When tetragonal NdPtGa$_3$ in No. 119 is calculated with r²SCAN, from the optical spectrum, the plasma frequency of the conduction electrons is 5.12 eV.